HSE06 + spin-orbit coupling run on phospham (PN2H) in P212121, mobile holes (h⁺) finished: Seebeck coefficient at 900 K (doping 1e+18 per cm³) = 692 μV/K, Seebeck coefficient at 900 K (doping 1e+19 per cm³) = 494 μV/K, Seebeck coefficient at 900 K (doping 1e+20 per cm³) = 299 μV/K, Seebeck coefficient at 900 K (doping 1e+21 per cm³) = 132 μV/K